Calculated properties

HSE06@PBE gives a two-dimensional (2D) nanosheet of Sn2GeSe6 (under an in-plane biaxial strain of +1.5%) a calculated bandgap energy of 1.12 eV. PET-OMat-S (machine-learned potential) gives Zr5SnN8 (F-43m, no. 216) a bulk modulus of 186 GPa. MACE-MPA-0 (machine-learned potential) predicts that Al8Mn4La (I4/mmm, no. 139) (under biaxial strain of -0.75% in the (001) plane) has an atomic volume of 15.5 Å3/atom. LDA gives Ni3Pt5 (Cmm2, no. 35) (under biaxial strain of +2% in the (100) plane) a density of states within about 0.2 eV of the Fermi energy of 1.847 states/eV per atom, a near-EF spin polarization of -44.29 % and a maximum atom-resolved spin moment of 0.754 Bohr magnetons. PBEsol gives ordered Sn0.5Ge0.5S (Cm, no. 8) (remark: without LO-TO splitting) a highest phonon wavenumber at q = 0 (without LO–TO splitting) of 235 1/cm. PET-MAD-S 1.6+D3(BJ) (machine-learned potential) predicts that Mg3PbS4 (R3m, no. 160) (under 3 GPa) has an atomic volume of 23.6 Å3/atom. PBEsol predicts that Na2Cu2TeO6 (C2/m) (+0.5% uniaxial strain along [001]) has a maximum atom-resolved spin moment of 0.543 Bohr magnetons, a strain energy per atom of 0.086 meV/atom and a σ (uniaxial, tension positive) of 0.484 GPa. PBEsol predicts that Ga2Zr3 (P4/mbm, no. 127) has a density of states within about 0.2 eV of the Fermi energy of 1.108 states/eV per atom. PET-OMAD-S (machine-learned potential) predicts that VNbTi2Si4 (Pmmm, no. 47) has an atomic volume of 14.2 Å3/atom. r2SCAN predicts that VNbO4 (Cmmm) (+2% biaxial strain in the (001) plane) has a net spin moment of 0.33 μB per atom. PBE gives InScY2N4 (R3m, no. 160) (-3.6% biaxial strain in (0001), no Poisson relaxation) an electron effective mass m* of 0.35 mₑ. PBEsol gives Ga5P2AsSb2 (Cm) (-1.5% uniaxial strain along [001]) a largest Ga–ligand distance in the first coordination shell of 2.632 Å and an average transverse strain of 0.300 %.